DFT results

According to r2SCAN+rVV10 shifted to the HSE06 gap, C20H28MgNa2O26 (C2/m) has a n(589 nm) at 22° from the a axis of 1.47, a refractive index at 589 nm at 34° to the c axis of 1.83 and a RI at 589 nm (along b) of 1.85.